{"formula": "V₆GaSi", "sg": "Pm3̄, no. 200", "case": "(111) surface, top layer a half layer of Si, then 3 V", "xc": "DFT (r2SCAN)", "outer atoms move out from slab middle (Si) [Å]": -0.27}
{"formula": "Ca₂Cu₂Al₃", "sg": "C2/m, no. 12", "case": "(001) surface, top layer a half layer of Al, then Cu", "xc": "DFT (r2SCAN)", "outer atoms move out from slab middle (Al) [Å]": -0.16}
{"formula": "LaSiAs₃", "sg": "Pna2₁, no. 33", "case": "(110) surface, top layer La, then LaAs", "xc": "DFT (r2SCAN)", "outer atoms move out from slab middle (La) [Å]": -0.42}
{"formula": "AgNi(SO₄)₂", "sg": "P1̄, no. 2", "case": "(001) surface, top layer a half layer of Ag, then O", "xc": "DFT (r2SCAN)", "outer atoms move out from slab middle (Ag) [Å]": -0.34}
{"formula": "Mn₂B₃", "sg": "Cmcm, no. 63", "case": "(010) surface, top layer Mn, then B", "xc": "DFT (r2SCAN)", "outer atoms move out from slab middle (Mn) [Å]": 0.01}
{"formula": "wurtzite BAs", "sg": "P63mc", "case": "(11-20) surface, ending in BAs over BAs", "xc": "DFT (r2SCAN)", "outer atoms move out from slab middle (B) [Å]": -0.36, "outer atoms move out from slab middle (As) [Å]": 0.09}
{"formula": "YWO₄", "sg": "Cmmm, no. 65", "case": "(131) surface, top layer O, then YWO₂", "xc": "r2SCAN+U", "outer atoms move out from slab middle (O) [Å]": 0.27}
{"formula": "LaCuOS", "sg": "P4/nmm, no. 129", "case": "(100) surface, top layer LaCuOS, then LaCuOS", "xc": "DFT (r2SCAN)", "outer atoms move out from slab middle (La) [Å]": -0.12, "outer atoms move out from slab middle (Cu) [Å]": -0.61, "outer atoms move out from slab middle (O) [Å]": 0.16, "outer atoms move out from slab middle (S) [Å]": -0.01}